Simulation summary

r²SCAN predicts that Li2Mn2OTe2 [I4/mmm] has a net moment of 0.0 μB/atom.

GGA-PBE predicts that Cs2PbVI6 [P21/c] has an energy of formation of -0.9 eV/atom.

r2SCAN+rVV10 gives TlHf2Te6 [No. 38] a net moment of 0.0 μB/atom.

r2SCAN+U predicts that Li3CoMnO5 [C2/m] has a spin polarisation of a current along its best direction of 0.0 %, a largest altermagnetic splitting of 0.00 eV and a mean altermagnetic splitting of 0.000 eV.

r2SCAN+rVV10 predicts that Na2BeGe3 [No. 59] has a density of 3.57 g/cm³, a cohesive energy of 3.14 eV/atom and a states at Fermi level of 0.04 per eV per atom.

r2SCAN+U gives LiNi2FeO4 [P2/c] a theoretical band gap of 2.2 eV.

GGA-PBE gives NaI [No. 216] a net moment of 0.0 μB/atom.

r2SCANh predicts that KNa(NO3)2 [No. 7] has a theoretical least direct gap of 4.77 eV, a density of 2.23 g/cm³ and an energy above competing phases of 25 meV/atom.

r2SCAN+rVV10 predicts that KBiZrS4 [No. 2] has a density of 3.96 g/cm³ and a cohesive energy of 4.44 eV/atom.

r²SCAN predicts that ZrRu2Si2 [I4/mmm] has a density of 7.48 g/cm³, an energy above competing phases of 26 meV/atom, a cohesive energy of 6.36 eV/atom and a states at Fermi level of 0.32 per eV per atom.

r²SCAN gives Yb2PtS4 [No. 65] (remark: the magnetic order is undecided) a net moment of 0.0 μB/atom.

r2SCAN+U gives Li3V2O5 [No. 11] an energy above competing phases of 14 meV/atom.